K2NaInSb2 (010) (No. 64), terminated by K over Sb, from the bulk band edges by HSE06 hybrid DFT -> ionization energy 2.67 eV
NaMgF3 (001) (No. 62), terminated by 2 F over F, from the bulk band edges by HSE06 hybrid DFT -> ionization energy 10.14 eV
Sr6YGa(BO3)6 (11-20) (No. 148), terminated by SrO over Sr, from the bulk band edges by r2SCAN meta-GGA -> ionization energy 4.34 eV
rocksaline MgMoN2 (0001), terminated by a half layer of Mg over N, from the bulk band edges by r2SCAN meta-GGA -> ionization energy 2.73 eV
LiCaMgSiN3 (11-2) (No. 12), terminated by Li over MgSiN, from the bulk band edges by HSE06 hybrid DFT -> ionization energy 3.77 eV
DyPtSb (F-43m), (100) surface, ending in half a plane of Pt over DySb, from the bulk band edges by r2SCAN meta-GGA (remark: 4f levels left out) -> ionization energy 3.94 eV
α-Zn2V2O7 (C2/c), (11-1) surface, ending in O over O and ZnO, from the bulk band edges by HSE06 hybrid DFT -> ionization energy 8.20 eV
La3BiO7 (Cmcm), (110) surface, ending in half a plane of O over 2 O and La, from the bulk band edges by HSE06 hybrid DFT -> ionization energy 6.25 eV
GdCuO2 (01-12) (No. 166), terminated by O over GdCu, from the bulk band edges by r2SCAN meta-GGA -> ionization energy 4.70 eV
BiTiTaO6 (0001) (No. 163), terminated by a half layer of Bi over 3 O, from the bulk band edges by r2SCAN meta-GGA -> ionization energy 4.89 eV
SrRu2O6 (10-10) (No. 193), terminated by a half layer of SrO2 over Ru, from the bulk band edges by HSE06 hybrid DFT -> ionization energy 6.97 eV
GdPtSb (111) (No. 216), terminated by Sb over Pt, from the bulk band edges by HSE06 hybrid DFT -> ionization energy 5.07 eV
KHTeOF4 (10-1) (No. 4), terminated by 2 F over Te, from the bulk band edges by HSE06 hybrid DFT -> ionization energy 8.14 eV
alpha-Zr2N2S (0001), terminated by a half layer of S over Zr, from the bulk band edges by HSE06 hybrid DFT -> ionization energy 6.69 eV
Th2N2Te (I4/mmm), (001) surface, ending in half a plane of Te over Th, from the bulk band edges by r2SCAN meta-GGA -> ionization energy 5.95 eV
Cu2Ga2TeS3 (001) (No. 5), terminated by Cu over Te, from the bulk band edges by r2SCAN meta-GGA -> ionization energy 4.92 eV